Simulation summary

r²SCAN+SOC gives In$_3$GaAlSb$_5$ (No. 8) a volume of 32.6 Å³ per atom.